DFT results

DFT (r2SCAN) run on hexagonal Tb2PtGe3 (space group P6/mmm) finished: energy of formation = -0.98 eV/atom
DFT (r2SCAN) run on monoclinic Zn3Ga2Te6 (space group C2) finished: energy of formation = -0.49 eV/atom
r2SCAN+U run on triclinic K4CoMo3O12 (space group P-1) finished: energy of formation = -2.08 eV/atom
DFT (r2SCAN) run on cubic K2LiInF6 (space group Fm-3m) finished: bulk modulus = 51 GPa
DFT (r2SCAN) run on hexagonal Co5Ni (space group P-62m) finished: largest atomic moment = 1.91 μB, magnetisation = 1.74 T, size of the spin polarisation at Fermi level = 69 %, lead of parallel spins over the best other order = 145 meV per magnetic atom
the RPA on the spins' coupling (on r2SCAN+U's orbitals) run on CaMnGe2O6 (space group C2/c) finished: lead of parallel spins by the RPA = -8 meV per magnetic atom
derived from the RPA on the spins' coupling (on r2SCAN+U's orbitals) run on rhombohedral Mn3W(PO4)6 (space group R3) finished: lead of the best antiparallel order over parallel spins by the RPA = 8.7 meV per magnetic atom
r2SCAN+rVV10 run on tetragonal YAgTe2 (space group P-421m) finished: shear modulus = 23 GPa, Young's modulus = 59 GPa